DFT results

* tetragonal ZnSnAs2(110) with a fcc Ag(110) overlayer: r2SCAN+rVV10 with HSE06 band edges (remark: this method failed a lab check: a barrier's change between two metals on one substrate) φBn 0.257 eV, φBp 0.386 eV
* zircon-type YVO4(100) with a cubic Fe(110) overlayer: r2SCAN+rVV10 with HSE06 band edges (remark: this method failed a lab check: a barrier's change between two metals on one substrate) φBn 0.632 eV, φBp 3.82 eV
* I-4 Ni3P(110) on Fm-3m CsH(100): r2SCAN+rVV10 with HSE06 band edges (remark: this method failed a lab check: a barrier's change between two metals on one substrate) φBn 0.397 eV, φBp 2.82 eV
* ErAs on InP(110): r2SCAN with HSE06 band edges (remark: this method failed a lab check: a barrier's change between two contacts on one III–V crystal; this method failed a lab check: a barrier's change between two nitrides or other such compounds on Si or Ge; 4f levels left out) φBn 0.419 eV, φBp 0.917 eV
* RhGe deposited on Ge(110): r2SCAN with HSE06 band edges φBn 0.642 eV, φBp 0.0109 eV
* hexagonal InGaO3(0001) with a hexagonal Zr5Al3C(10-10) overlayer: r2SCAN+rVV10 with HSE06 band edges (remark: this method failed a lab check: a barrier's change between two metals on one substrate) φBn -0.540 eV, φBp 3.84 eV
* cubic BaZrO3(110) with a hexagonal Be(0001) overlayer: r2SCAN+rVV10 with HSE06 band edges (remark: this method failed a lab check: a barrier's change between two metals on one substrate) φBn 0.288 eV, φBp 4.39 eV
* tetragonal Ca4As2O(001) with a hexagonal Be(10-10) overlayer, lattice match 2: r2SCAN+rVV10 with HSE06 band edges (remark: this method failed a lab check: a barrier's change between two metals on one substrate) φBn 0.783 eV, φBp 1.08 eV
* Y(0001)/1L ZrS2 junction: r2SCAN+rVV10 with HSE06 band edges (remark: the sheet didn't stay whole; this method failed a lab check: a barrier's change between two contacts, against spectra) φBn 0.511 eV, φBp 1.47 eV
* hexagonal SrCuAs(11-20) with a trigonal Sc2C(10-10) overlayer, lattice match 3: r2SCAN+rVV10 with HSE06 band edges (remark: this method failed a lab check: a barrier's change between two metals on one substrate) φBn 0.447 eV, φBp 0.0776 eV
* Ruddlesden-Popper Ba2ZrS4(001) with a tetragonal ZrAl3(001) overlayer: r2SCAN+rVV10 with HSE06 band edges (remark: this method failed a lab check: a barrier's change between two metals on one substrate) φBn -0.970 eV, φBp 2.33 eV
* interface between CuAu(101) and quartz-type GeO2(0001): r2SCAN+rVV10 with HSE06 band edges φBn 0.550 eV
* tetragonal ThOTe(001) with a cubic NiAl(110) overlayer: r2SCAN+rVV10 with HSE06 band edges (remark: this method failed a lab check: a barrier's change between two metals on one substrate) φBn -0.247 eV, φBp 0.788 eV
* cubic Rb2Se(111) with a fcc Al(111) overlayer: r2SCAN+rVV10 with HSE06 band edges (remark: this method failed a lab check: a barrier's change between two metals on one substrate) φBn 0.0891 eV, φBp 2.54 eV
* cubic ScPtSb(100) with a cubic VN(100) overlayer: r2SCAN+rVV10 with HSE06 band edges (remark: this method failed a lab check: a barrier's change between two metals on one substrate) φBn 0.952 eV, φBp -0.175 eV
* R32 Ni3S2(10-11) on P21/c La2Si2O7(001): r2SCAN+rVV10 with HSE06 band edges (remark: this method failed a lab check: a barrier's change between two metals on one substrate) φBn 3.79 eV, φBp 3.15 eV
* tetragonal PbClF(001) with a cubic LaTe(100) overlayer: r2SCAN+rVV10 with HSE06 band edges (remark: this method failed a lab check: a barrier's change between two metals on one substrate) φBn -0.152 eV, φBp 4.44 eV
* monolayer SnSe on Ta(111): r2SCAN+rVV10 with HSE06 band edges (remark: the sheet didn't stay whole; this method failed a lab check: a barrier's change between two contacts, against spectra) φBn 0.773 eV, φBp 0.772 eV
* tetragonal InGaAs2(001) [zincblende (100)] with an orthorhombic V3B4(001) overlayer: r2SCAN+rVV10 with HSE06 band edges (remark: this method failed a lab check: a barrier's change between two metals on one substrate) φBn 0.217 eV, φBp 0.343 eV
* 4H-SiC/amorphous Sc0.6Ti0.4O1.24N0.31 interface: r2SCAN with hybrid band edges (remark: a learned potential made the glass; this method failed a lab check: barrier for electrons) conduction band offset Ec(insulator) − Ec(semiconductor) -0.369 eV
* P63/mmc Hf(0001) on F-43m InP(111)B: r2SCAN+rVV10 with HSE06 band edges (remark: this method failed a lab check: a barrier's change between two metals on one substrate) φBn 0.269 eV, φBp 1.11 eV
* V deposited on Cd2SeTe(110): r2SCAN with HSE06 band edges (remark: this method failed a lab check: a barrier's change between two contacts on one III–V crystal; this method failed a lab check: a barrier's change between two nitrides or other such compounds on Si or Ge) φBn -0.362 eV, φBp 1.46 eV
* tetragonal Ga2AsP(100) [zincblende (110)] with a trigonal TiTe2(0001) overlayer: r2SCAN+rVV10 with HSE06 band edges (remark: this method failed a lab check: a barrier's change between two metals on one substrate) φBn 1.43 eV, φBp 0.331 eV
* Sc on AlAs(110): r2SCAN with HSE06 band edges (remark: this method failed a lab check: a barrier's change between two contacts on one III–V crystal; this method failed a lab check: a barrier's change between two nitrides or other such compounds on Si or Ge) φBn 0.555 eV, φBp 1.44 eV
* cubic AlP(110) with a tetragonal TiAl3(112) overlayer: r2SCAN+rVV10 with HSE06 band edges (remark: this method failed a lab check: a barrier's change between two metals on one substrate) φBn 0.595 eV, φBp 1.67 eV
* interface between Mo(110) and baddeleyite-type ZrO2(001): r2SCAN+rVV10 with HSE06 band edges φBn 1.27 eV
* P-6m2 TaN(10-10) on R-3 Ba2BiSbO6(11-20): r2SCAN+rVV10 with HSE06 band edges (remark: this method failed a lab check: a barrier's change between two metals on one substrate) φBn 0.603 eV, φBp 2.10 eV
* rhombohedral RhF3(0001) with a fcc Ag(111) overlayer, lattice match 2: r2SCAN+rVV10 with HSE06 band edges (remark: this method failed a lab check: a barrier's change between two metals on one substrate) φBn 1.79 eV, φBp 1.41 eV
* cubic Cu3TaSe4(110) with an antifluorite Rh2P(110) overlayer: r2SCAN+rVV10 with HSE06 band edges (remark: this method failed a lab check: a barrier's change between two metals on one substrate) φBn 1.47 eV, φBp 0.922 eV
* 4H-SiC/amorphous Hf0.6Nb0.4O2.2 interface: r2SCAN with hybrid band edges (remark: a learned potential made the glass; this method failed a lab check: barrier for electrons) conduction band offset Ec(insulator) − Ec(semiconductor) 0.154 eV
* Sn(101)/1L GaSe junction: r2SCAN+rVV10 with HSE06 band edges (remark: this method failed a lab check: a barrier's change between two contacts, against spectra) φBn 0.760 eV, φBp 2.23 eV
* cubic ZrO2(111) with a MAX-phase Ti2AlN(0001) overlayer: r2SCAN+rVV10 with HSE06 band edges (remark: this method failed a lab check: a barrier's change between two metals on one substrate) φBn 0.701 eV, φBp 4.29 eV